gaseous In(OH)3 (name: trihydroxoindium) was studied in PBE0-D3(BJ)//ωB97X-D3(BJ) (remark: not checked against measurements), where its ionisation energy (vertical) equals 10.84 eV, its ionization energy (adiabatic) equals 10.10 eV, its electron affinity at the fixed neutral geometry equals 0.51 eV, its electron affinity (adiabatic) equals 1.31 eV and its anion vertical detachment energy equals 2.46 eV. Within B2GP-PLYP-D3(BJ)//ωB97X-D3(BJ), gaseous GaH3(NHMe2) (name: (dimethylamine)trihydridogallium) (remark: not checked against measurements) is found to have an ionisation energy (vertical) of 9.76 eV and an adiabatic IE to a weakly bound cationic complex of fragments of 8.12 eV. gaseous SiF3(OPh) (name: trifluoro(phenoxy)silane) was studied in r²SCAN-D4//ωB97X-D3(BJ) (remark: not checked against measurements), where its ionisation energy (vertical) equals 8.98 eV and its ionization energy (adiabatic) equals 8.61 eV. Within B2GP-PLYP-D3(BJ)//ωB97X-D3(BJ), gaseous Fe(CO)3(PH3) (name: tricarbonyl(phosphine)iron) (remark: not checked against measurements; a ground state's spin is unsure; spin-contaminated) is found to have an ionisation energy (vertical) of 7.32 eV, an ionization energy (adiabatic) of 6.55 eV and an electron affinity at the fixed neutral geometry of 0.43 eV. Within r²SCAN-D4//ωB97X-D3(BJ), gaseous ReI3 (name: rhenium triiodide) (remark: not checked against measurements) is found to have an ionisation energy (vertical) of 7.71 eV, an ionization energy (adiabatic) of 7.44 eV and an electron affinity (adiabatic) of 2.67 eV. Within r²SCAN-D4//ωB97X-D3(BJ), gaseous InCl2(SMe) (name: dichloro(methanethiolato)indium) (remark: not checked against measurements) is found to have an ionisation energy (vertical) of 9.50 eV, an ionization energy (adiabatic) of 9.07 eV, an electron affinity at the fixed neutral geometry of 0.73 eV, an electron affinity (adiabatic) of 2.07 eV and an anion vertical detachment energy of 3.13 eV. Within PBE0-D3(BJ)//ωB97X-D3(BJ), gaseous SnCl2(NEt2) (name: dichloro(diethylamido)tin) (remark: not checked against measurements) is found to have an ionisation energy (vertical) of 8.56 eV, an adiabatic IE to a weakly bound cationic complex of fragments of 6.13 eV, an electron affinity at the fixed neutral geometry of 2.33 eV, an electron affinity (adiabatic) of 2.90 eV and an anion vertical detachment energy of 3.49 eV. Within B2GP-PLYP-D3(BJ)//ωB97X-D3(BJ), gaseous VCl3(NMe2) (name: trichloro(dimethylamido)vanadium) (remark: not checked against measurements; spin-contaminated) is found to have an ionisation energy (vertical) of 8.17 eV, an electron affinity at the fixed neutral geometry of 2.87 eV and an electron affinity (adiabatic) of 3.41 eV. gaseous ZnEtCl (name: chloro(ethyl)zinc) was studied in ωB97M-V//ωB97X-D3(BJ), where its ionisation energy (vertical) equals 10.22 eV. Within PBE0-D3(BJ)//ωB97X-D3(BJ), gaseous BiPh3 (name: triphenylbismuth) (remark: not checked against measurements) is found to have an ionisation energy (vertical) of 7.83 eV and an ionization energy (adiabatic) of 7.47 eV. Within ωB97M-V//ωB97X-D3(BJ), gaseous CF3CH2OCF2CHF2 (name: 1,1,2,2-tetrafluoroethyl 2,2,2-trifluoroethyl ether) is found to have an ionisation energy (vertical) of 12.48 eV and an ionization energy (adiabatic) of 11.06 eV. gaseous LaOCl (name: chlorooxolanthanum) was studied in ωB97M-V//ωB97X-D3(BJ) (remark: not checked against measurements), where its ionisation energy (vertical) equals 9.11 eV, its ionization energy (adiabatic) equals 8.87 eV, its electron affinity at the fixed neutral geometry equals 0.87 eV, its electron affinity (adiabatic) equals 0.88 eV and its anion vertical detachment energy equals 1.00 eV. gaseous SiMeI (name: iodo(methyl)silicon) was studied in PBE0-D3(BJ)//ωB97X-D3(BJ) (remark: not checked against measurements), where its ionisation energy (vertical) equals 8.47 eV, its ionization energy (adiabatic) equals 8.11 eV, its electron affinity at the fixed neutral geometry equals 1.09 eV, its electron affinity (adiabatic) equals 1.29 eV and its anion vertical detachment energy equals 1.39 eV. Within B2GP-PLYP-D3(BJ)//ωB97X-D3(BJ), gaseous Hf(SH)3 (name: tris(sulfanyl)hafnium) (remark: not checked against measurements) is found to have an ionisation energy (vertical) of 7.27 eV, an ionization energy (adiabatic) of 6.89 eV, an electron affinity at the fixed neutral geometry of 1.17 eV, an adiabatic electron affinity including structural rearrangement of the anion of 3.61 eV and a vertical detachment energy (VDE) of the structurally rearranged anion of 4.52 eV. gaseous AlH2(NHMe) (name: dihydrido(methylamido)aluminium) was studied in PBE0-D3(BJ)//ωB97X-D3(BJ), where its ionisation energy (vertical) equals 9.03 eV. gaseous GaO (name: gallium monoxide) was studied in PBE0-D3(BJ)//ωB97X-D3(BJ) (remark: not checked against measurements), where its ionisation energy (vertical) equals 10.01 eV, its ionization energy (adiabatic) equals 9.78 eV, its electron affinity at the fixed neutral geometry equals 2.40 eV and its anion vertical detachment energy equals 2.40 eV. gaseous Ru(CO)4(NH3) (name: amminetetracarbonylruthenium) was studied in ωB97M-V//ωB97X-D3(BJ) (remark: not checked against measurements), where its ionisation energy (vertical) equals 7.68 eV, its ionization energy (adiabatic) equals 6.65 eV, its electron affinity at the fixed neutral geometry equals 0.25 eV, its EA (adiabatic, anion made up of loosely associated fragments) equals 1.01 eV and its VDE (fragmented anion, loosely held together) equals 2.50 eV. gaseous HfMeCl3 (name: trichloro(methyl)hafnium) was studied in B2GP-PLYP-D3(BJ)//ωB97X-D3(BJ) (remark: not checked against measurements), where its ionisation energy (vertical) equals 10.66 eV, its ionization energy (adiabatic) equals 9.72 eV, its electron affinity at the fixed neutral geometry equals 0.04 eV, its electron affinity (adiabatic) equals 0.71 eV and its anion vertical detachment energy equals 1.82 eV. Within ωB97M-V//ωB97X-D3(BJ), gaseous OsI (name: osmium monoiodide) (remark: not checked against measurements; includes a large, rough spin-orbit shift; not a one-electron transition, so may not be a spectrum's first strong band) is found to have an ionisation energy (vertical) of 8.33 eV. gaseous AuMe(CNMe) (name: methyl(methyl isocyanide)gold) was studied in B2GP-PLYP-D3(BJ)//ωB97X-D3(BJ) (remark: not checked against measurements), where its ionisation energy (vertical) equals 8.57 eV, its ionization energy (adiabatic) equals 8.35 eV, its electron affinity (adiabatic) equals -0.01 eV and its anion vertical detachment energy equals 0.99 eV. gaseous Ru(C2H4)(CO)3 (name: tricarbonyl(ethylene)ruthenium) was studied in PBE0-D3(BJ)//ωB97X-D3(BJ) (remark: not checked against measurements), where its ionisation energy (vertical) equals 8.11 eV, its ionization energy (adiabatic) equals 7.28 eV, its electron affinity at the fixed neutral geometry equals 0.87 eV, its electron affinity (adiabatic) equals 1.66 eV and its anion vertical detachment energy equals 2.25 eV. gaseous MoO2Cl(OMe) (name: chloro(methoxo)dioxomolybdenum) was studied in CCSD(T)//ωB97X-D3(BJ) (remark: not checked against measurements), where its ionisation energy (vertical) equals 11.50 eV, its ionization energy (adiabatic) equals 10.87 eV, its electron affinity at the fixed neutral geometry equals 0.80 eV, its electron affinity (adiabatic) equals 1.87 eV and its anion vertical detachment energy equals 2.52 eV. gaseous TiCl4(NCMe) (name: (acetonitrile)tetrachlorotitanium) was studied in B2GP-PLYP-D3(BJ)//ωB97X-D3(BJ) (remark: not checked against measurements), where its ionisation energy (vertical) equals 10.48 eV, its ionization energy (adiabatic) equals 9.48 eV, its electron affinity at the fixed neutral geometry equals 1.70 eV, its EA (adiabatic, anion made up of loosely associated fragments) equals 2.67 eV and its VDE (fragmented anion, loosely held together) equals 3.41 eV. Within r²SCAN-D4//ωB97X-D3(BJ), gaseous SeI4 (name: selenium tetraiodide) (remark: not checked against measurements) is found to have an ionisation energy (vertical) of 8.30 eV, an adiabatic IP (cation undergoes rearrangement) of 7.61 eV and an adiabatic electron affinity including structural rearrangement of the anion of 3.85 eV.